DFT results

SnCuAg (#139), -2.4% [110] uniaxial strain by PBE => a-axis lattice constant 4.197 Å, unit cell dimension c 12.87 Å, volumetric mass density 8.505 g/cm3, avg. NN distance rNN 2.746 Å, shortest Sn–X distance (X in the first shell) 2.805 Å, longest Sn bond length in the first coordination shell 3.020 Å
GaIn3Se4 (#156) by HSE06@PBE => calculated Eg 0.92 eV